First-principles data

We ran PBEsol on HSE06 geometries on Mg on Hf's site next to Si on Hf's site in HfO2 (Pca21) (charge -1, spin 1/2, about C1 symmetry, nucleus: Hf with 7 O at 2.03 to 2.44 Å, 2.44 Å from the atom with the most spin) (remark: this charge is never the stable one; the electron may be partly the host's own; the isotropic part lacks core polarization) and found that its ¹⁷⁷Hf isotropic hyperfine parameter a_iso is -4.50 MHz and its ¹⁷⁷Hf dipolar HFC A_dip (A∥ = A_iso + 2A_dip) is -0.12 MHz.